diamond cubic Si (Fd-3m), Ge on Si's site next to interstitial N, charge 0, Cs symmetry, local vibrational mode: the highest of 3 found about its light atoms by PBEsol at r²SCAN's lattice (remark: further local modes may be missing) → vibrational wavenumber in the harmonic approximation using a cell with 64 sites and a single k point 884 cm^-1
α-cristobalite SiO2(101) with 4.9 single silanols per nm², band of the rock of CH3 bonded to Si (the 2nd highest in wavenumber of 4 such; one mode per cell) at the reacting site after the step O-H* + SiMe3Cl → O-SiMe2Cl* + CH4, 1.6 nm² cell by r²SCAN+rVV10 (remark: such values missed their lab check in r2SCAN+rVV10; the product may have lower forms) → wave number (harmonic) 832 cm^-1